When the ninth transition state in the aqueous cleavage of the Si-N bond of Si(NH2)2F-NHSiH3 (a cluster model of silicon nitride) by F⁻ (6 further explicit waters, etchant at 1 mol/L, associative path; at this point: Si-N breaks) is calculated with ωB97M-V/SMD//B3LYP-D4, the Wiberg bond order (WBO) of the silicon–nitrogen bond to the leaving group is 0.14, the IAO atomic charge at the Si centre is 1.84 e and the q_IAO(leaving N) is -0.99 e.
We ran ωB97M-V/SMD//B3LYP-D4 on the second intermediate in the aqueous cleavage of the Si-N bond of Si(NHSiH3)2(OH)-NHSiH3 (a cluster model of silicon nitride) by water (helped by H3PO4) (3 further explicit waters, etchant at 1 mol/L, associative path; at this point: adduct) and found that its Wiberg bond order (WBO) of the silicon–nitrogen bond to the leaving group is 0.55, its IAO atomic charge at the Si centre is 1.75 e and its q_IAO(leaving N) is -0.96 e.
When the first intermediate in the aqueous cleavage of the Si-N bond of Si(NH2)2F-NHSiH3 (a cluster model of silicon nitride) by water (helped by F⁻) (3 further explicit waters, etchant at 1 mol/L, associative path; at this point: adduct) is calculated with ωB97M-V/SMD//B3LYP-D4, the Wiberg bond order (WBO) of the silicon–nitrogen bond to the leaving group is 0.73, the IAO atomic charge at the Si centre is 1.79 e, the q_IAO(leaving N) is -1.18 e and the Wiberg bond index of the newly formed Si–O bond is 0.48.
We ran ωB97M-V/SMD//B3LYP-D4 on the first transition state in the aqueous cleavage of the Si-N bond of Si(NHSiH3)3-NH2 (a cluster model of silicon nitride) by HO2⁻ (keeping its O-O bond) (3 further explicit waters, etchant at 1 mol/L, associative path; at this point: Si-O forms) and found that its Wiberg bond order (WBO) of the silicon–nitrogen bond to the leaving group is 0.73, its IAO atomic charge at the Si centre is 1.71 e, its q_IAO(leaving N) is -0.99 e and its Wiberg bond index of the forming Si–O bond is 0.16.
We ran ωB97M-V/SMD//B3LYP-D4 on the third transition state in the aqueous cleavage of the Si-N bond of Si(NH2)F2-NHSiH3 (a cluster model of silicon nitride) by water (helped by H3PO4) (3 further explicit waters, etchant at 1 mol/L, associative path; at this point: 2 H transfers) and found that its Wiberg bond order (WBO) of the silicon–nitrogen bond to the leaving group is 0.60, its IAO atomic charge at the Si centre is 1.86 e and its q_IAO(leaving N) is -1.11 e.
We ran ωB97M-V/SMD//B3LYP-D4 on the first intermediate in the aqueous cleavage of the Si-N bond of Si(NH2)(OH)2-NHSiH3 (a cluster model of silicon nitride) by F⁻ (3 further explicit waters, etchant at 1 mol/L, associative path; at this point: adduct) and found that its Wiberg bond order (WBO) of the silicon–nitrogen bond to the leaving group is 0.73, its IAO atomic charge at the Si centre is 1.82 e, its q_IAO(leaving N) is -1.19 e and its Wiberg bond index of the newly formed Si–F bond is 0.42.
We ran ωB97M-V/SMD//B3LYP-D4 on the second intermediate in the aqueous cleavage of the Si-N bond of Si(NH2)2F-NHSiH3 (a cluster model of silicon nitride) by NH2OH (by its O) (3 further explicit waters, etchant at 1 mol/L, associative path; at this point: adduct) and found that its Wiberg bond order (WBO) of the silicon–nitrogen bond to the leaving group is 0.69, its IAO atomic charge at the Si centre is 1.79 e, its q_IAO(leaving N) is -1.17 e and its Wiberg bond index of the newly formed Si–O bond is 0.52.
We ran ωB97M-V/SMD//B3LYP-D4 on the first intermediate of aqueous Si-N bond cleavage by H2O, assisted by H3PO4, in Si(NH2)2(OH)-NHSiH3 (silicon nitride cluster model) (3 further explicit waters, etchant at 1 mol/L, associative path; at this point: adduct) and found that its Wiberg bond order (WBO) of the silicon–nitrogen bond to the leaving group is 0.76, its IAO atomic charge at the Si centre is 1.76 e and its q_IAO(leaving N) is -1.18 e.
When the fifth transition state in the aqueous cleavage of the Si-N bond of SiF3-N(SiH3)2 (a cluster model of silicon nitride) by water (helped by H2SO4) (3 further explicit waters, etchant at 1 mol/L, its parts already together, associative path; at this point: Si-N breaks) is calculated with ωB97M-V/SMD//B3LYP-D4, the Wiberg bond order (WBO) of the silicon–nitrogen bond to the leaving group is 0.16, the IAO atomic charge at the Si centre is 2.07 e and the q_IAO(leaving N) is -1.15 e.
We ran ωB97M-V/SMD//B3LYP-D4 on the third transition state in the aqueous cleavage of the Si-N bond of Si(NH2)3-N(CH3)2 (a cluster model of SiCN) by F⁻ (3 further explicit waters, etchant at 1 mol/L, associative path; at this point: Si-N breaks) and found that its Wiberg bond order (WBO) of the silicon–nitrogen bond to the leaving group is 0.07, its IAO atomic charge at the Si centre is 1.82 e and its q_IAO(leaving N) is -0.52 e.
When the first transition state in the aqueous cleavage of the Si-N bond of Si(NH2)2F-NH2 (a cluster model of silicon nitride) by HF with H3O⁺ (3 further explicit waters, etchant at 1 mol/L, its parts already together, associative path; at this point: Si-F forms and 3 H transfers) is calculated with ωB97M-V/SMD//B3LYP-D4, the Wiberg bond order (WBO) of the silicon–nitrogen bond to the leaving group is 0.88, the IAO atomic charge at the Si centre is 1.88 e, the q_IAO(leaving N) is -1.05 e and the Wiberg bond index of the forming Si–F bond is 0.13.
When the second intermediate (IM2) in Si-N bond cleavage by HF(aq) in silicon nitride modeled as the cluster Si(OH)3-NHSiF3 (3 further explicit waters, etchant at 1 mol/L, associative path; at this point: adduct) is calculated with ωB97M-V/SMD//B3LYP-D4, the Wiberg bond order (WBO) of the silicon–nitrogen bond to the leaving group is 0.28, the IAO atomic charge at the Si centre is 1.93 e, the q_IAO(leaving N) is -1.01 e and the Wiberg bond index of the newly formed Si–F bond is 0.55.
When the fifth transition state in the aqueous cleavage of the Si-N bond of Si(NHSiH3)2(OH)-NHSiH3 (a cluster model of silicon nitride) by HF with H3PO4 (3 further explicit waters, etchant at 1 mol/L, its parts already together, associative path; at this point: Si-N breaks) is calculated with ωB97M-V/SMD//B3LYP-D4, the Wiberg bond order (WBO) of the silicon–nitrogen bond to the leaving group is 0.17, the IAO atomic charge at the Si centre is 1.86 e and the q_IAO(leaving N) is -0.99 e.
We ran ωB97M-V/SMD//B3LYP-D4 on the TS2 structure for aqueous-phase Si–N scission of Si(CH2SiH3)(OH)2-NHSiH3 (a molecular model of SiCN) by the HF2⁻ anion (3 further explicit waters, etchant at 1 mol/L, associative path; at this point: Si-N breaks) and found that its Wiberg bond order (WBO) of the silicon–nitrogen bond to the leaving group is 0.20, its IAO atomic charge at the Si centre is 1.83 e and its q_IAO(leaving N) is -0.98 e.
When the third intermediate in the aqueous cleavage of the Si-N bond of Si(NH2)3-N(SiH3)2 (a cluster model of silicon nitride) by HF with H3O⁺ (3 further explicit waters, etchant at 1 mol/L, its parts already together, associative path; at this point: adduct) is calculated with ωB97M-V/SMD//B3LYP-D4, the Wiberg bond order (WBO) of the silicon–nitrogen bond to the leaving group is 0.74, the IAO atomic charge at the Si centre is 1.76 e, the q_IAO(leaving N) is -1.34 e and the Wiberg bond index of the newly formed Si–O bond is 0.81.
When the fourth intermediate in the aqueous cleavage of the Si-N bond of SiF3-NHSiH3 (a cluster model of silicon nitride) by H2F3⁻ (3 further explicit waters, etchant at 1 mol/L, associative path; at this point: adduct) is calculated with ωB97M-V/SMD//B3LYP-D4, the Wiberg bond order (WBO) of the silicon–nitrogen bond to the leaving group is 0.41, the IAO atomic charge at the Si centre is 1.97 e, the q_IAO(leaving N) is -0.93 e and the Wiberg bond index of the newly formed Si–O bond is 0.51.
When the sixth transition state in the aqueous cleavage of the Si-N bond of Si(NH2)2F-NHSiH3 (a cluster model of silicon nitride) by HF2⁻ (1 further explicit water, etchant at 1 mol/L, associative path; at this point: Si-N breaks) is calculated with ωB97M-V/SMD//B3LYP-D4, the Wiberg bond order (WBO) of the silicon–nitrogen bond to the leaving group is 0.16, the IAO atomic charge at the Si centre is 1.88 e and the q_IAO(leaving N) is -0.98 e.
When the second intermediate in the aqueous cleavage of the Si-N bond of Si(NHSiH3)2(OH)-NHSiH3 (a cluster model of silicon nitride) by HF with HCl (3 further explicit waters, etchant at 1 mol/L, its parts already together, associative path; at this point: adduct) is calculated with ωB97M-V/SMD//B3LYP-D4, the Wiberg bond order (WBO) of the silicon–nitrogen bond to the leaving group is 0.54, the IAO atomic charge at the Si centre is 1.81 e, the q_IAO(leaving N) is -0.97 e and the Wiberg bond index of the newly formed Si–F bond is 0.48.
When the second transition state in the aqueous cleavage of the Si-N bond of Si(NH2)3-NHSiH3 (a cluster model of silicon nitride) by OH⁻ with N(CH3)4⁺ (3 further explicit waters, etchant at 1 mol/L, its parts already together, associative path; at this point: H transfer) is calculated with ωB97M-V/SMD//B3LYP-D4, the Wiberg bond order (WBO) of the silicon–nitrogen bond to the leaving group is 0.70, the IAO atomic charge at the Si centre is 1.69 e and the q_IAO(leaving N) is -1.18 e.